Calculations on F in the symmetric tilt Σ3(112)/[1-10] GB of fcc Ir (solute concentration at the boundary of 1 atom/0.72 nm²) with DFT (r2SCAN) (remark: not checked against measurements) yield a free-surface segregation energy from a substitutional site in bulk Ir (negative if bound) (solute left where the cleavage finds it) of -3.22 eV.
With DFT (r2SCAN), we obtain for Co segregant at the Ti-terminated Ir(111)/TiN(111) coincidence interface (1.02 nm² of interface per solute atom, surface cell ratio 16:13, relative rotation 13.9°, residual TiN strain 0.8% / 0.8%) (remark: not checked against measurements; an idealized interface, with no sites tried inside the TiN; the conductor would break within itself first) a free-surface segregation energy from a substitutional site in bulk Ir (negative if bound) (solute on the Ir fracture surface) of -0.30 eV.